Simulation summary

tetragonal Mg2Ni5ZnB2 [P4/mbm, No. 127]
functional: r2SCAN
Vzz(Mg): -0.41 ×10²¹ V/m²
EFG asymmetry parameter η at the Mg site: 0.70
magnitude of the Mg quadrupole coupling constant: 1.99 MHz
max. NQR freq. (Mg): 0.553 MHz
Vzz(Zn): 0.34 ×10²¹ V/m²
EFG asymmetry parameter η at the Zn site: 0.00